We ran r2SCAN on 119Sn Mössbauer spectroscopy of In5Ga5Sn (No. 187) and found that its isomer shift against CaSnO3 or SnO2 (Sn) is 2.68 mm/s, its quadrupole splitting (Sn) is -0.18 mm/s, its field gradient Vzz (Sn) is 2.18 ×10²¹ V/m² and its field gradient's asymmetry (Sn) is 0.00.
We ran r2SCAN on CeEuPt2Ge4 (No. 38) and found that its net magnetic moment is 0.00 μB per atom.
We ran r2SCAN+rVV10 on RbTmZnTe3 (No. 63) and found that its hole mass (along a) is 0.18 m_e, its hole mass (along c) is 1.2 m_e and its hole mass (along b) is 2.1 m_e.
We ran r2SCAN on Nb3C2As (No. 194) and found that its bulk modulus is 223 GPa.
We ran r2SCAN on Nb2V5Mo5 (C2/m) and found that its plasma frequency is 5.20 eV, its rms Fermi velocity is 4.48 ×10⁵ m/s, its resistivity times mean free path is 9.18 ×10⁻¹⁶ Ω m², its lowest plasma frequency is 4.83 eV, its highest plasma frequency is 5.75 eV and its resistivity times mean free path along best axis is 7.76 ×10⁻¹⁶ Ω m².
We ran r2SCAN+rVV10 on Cs2PdBr2F2 (No. 25) and found that its formation energy is -1.88 eV per atom.
When CdIn2NpCl8 (No. 10) is calculated with r2SCAN+rVV10 shifted to the HSE06 gap, the refractive index at 589 nm (along b) is 2.05, the refractive index at 589 nm (nearly perpendicular to the ab plane) is 2.09 and the refractive index at 589 nm (at 3° from a) is 2.39.
We ran r2SCAN+rVV10 on GdInPo2 (R-3m) and found that its sizes of spin moments (with spin-orbit coupling, Gd) is 7.04 μB.
When Ni3PdN (No. 221) is calculated with r2SCAN, the net magnetic moment is 0.38 μB per atom.
We ran r2SCAN+U on BaSrMnO4 (No. 107) and found that its elastic constant (C11) is 231 GPa, its elastic constant (C12) is 81.7 GPa, its elastic constant (C13) is 65.9 GPa, its elastic constant (C33) is 182 GPa, its elastic constant (C44) is 51.5 GPa and its elastic constant (C66) is 99.6 GPa.
We ran HSE06 on CsHgInF6 (No. 74) and found that its calculated least direct gap is 3.96 eV, its calculated band gap with spin-orbit coupling is 3.85 eV and its calculated least direct gap with spin-orbit coupling is 3.85 eV.
We ran r2SCAN on Am(BH4)2 (Fdd2) and found that its mean Bader charge (Am) is 1.57 e, its mean Bader charge (B) is 1.78 e and its mean Bader charge (H) is -0.64 e.